Simulation summary

We ran r²SCAN+rVV10 on Si–Al–O glass (31.9 at.% Si, 1.7 at.% Al and 66.4 at.% O) (remark: a learned potential made the glass; the cells have voids) and found that its Cahill minimum lattice thermal conductivity at 300 K is 1.1 W/mK, its Cahill-Pohl lower limit to the thermal conductivity at high T is 1.2 W/mK, its longitudinal sound velocity vl is 5.97 km s⁻¹ and its shear wave velocity is 3.64 km s⁻¹.